Calculated properties

At the HISS level, an interfacial Si dangling bond (C₃ back-bonds) at nitrided SiO<sub>2</sub> on polar 4H-SiC (0.7 Å into the 4H-SiC from interface 1, the Si face, (0001), of 4H-SiC against nitrided SiO2, total charge 0, reaction: Si-H + HCl → Si-Cl + H2) (remark: one path at one site in one model; the products have a lower arrangement; not checked against measurements) shows an energy of the final configuration relative to an isolated uncharged passivated centre and one HCl molecule in vacuum of 1.45 eV.